{"formula": "Cl-passivated Si(110)", "case": "neutral Te atom on Si's site, slab model with a 1.25 nm² lateral cell", "xc": "r2SCAN+rVV10", "remark": "includes the strain of a crowded layer", "average distance from the tellurium atom in the uppermost atomic layer to the host atoms bonded to it [Å]": 2.64, "mean Te–host bond distance with Te in the 2nd atomic layer [Å]": 2.64, "average bond distance ⟨r⟩ to the surrounding host atoms for Te in the third atomic plane [Å]": 2.69, "fourth-layer mean Te–host bond length [Å]": 2.69, "average Te–host bond length for Te in the sixth atomic layer [Å]": 2.68, "mean bond length of Te to its host neighbors in the outermost layer, with that site's Cl taken off [Å]": 2.58}